a fit to the RPA's screening (on r2SCAN's bands) predicts that tetragonal YBi2O4Cl in P4/mmm has an inverse screening radius of 1.35 Å⁻¹.

a fit to the RPA's screening (on r2SCAN's bands) gives rhombohedral NaBiCl6 in R-3 an inverse screening radius of 1.18 Å⁻¹.

a fit to the RPA's screening (on r2SCAN's bands) gives rhombohedral sodium tin tribromide (NaSnBr3) in R-3 an inverse screening radius of 1.12 Å⁻¹.

a fit to the RPA's screening (on r2SCAN's bands) predicts that orthorhombic ZnBe2S3 in Imm2 has an inverse screening radius of 1.32 Å⁻¹.

a fit to the RPA's screening (on r2SCAN's bands) predicts that MgIBr in P-3m1 has an inverse screening radius of 1.19 Å⁻¹.

a fit to the RPA's screening (on r2SCAN's bands) predicts that elpasolite caesium sodium bismuth chloride has an inverse screening radius of 1.21 Å⁻¹.

a fit to the RPA's screening (on r2SCAN's bands) gives rhombohedral PbCd2Br6 in R-3m an inverse screening radius of 1.19 Å⁻¹.

a fit to the RPA's screening (on r2SCAN's bands) gives rhombohedral thallium(I) hexafluoroantimonate (TlSbF6) in R-3 an inverse screening radius of 1.36 Å⁻¹.

a fit to the RPA's screening (on r2SCAN's bands) predicts that tetragonal zinc(II) selenide (ZnSe) in P4/nmm has an inverse screening radius of 1.24 Å⁻¹.

a fit to the RPA's screening (on r2SCAN's bands) gives 2H-PbI2 in P-3m1 an inverse screening radius of 1.11 Å⁻¹.

a fit to the RPA's screening (on r2SCAN's bands) gives trigonal Mg7O6(OH)2 in P-3m1 an inverse screening radius of 1.43 Å⁻¹.

a fit to the RPA's screening (on r2SCAN's bands) predicts that α-magnesium dichloride in R-3m has an inverse screening radius of 1.28 Å⁻¹.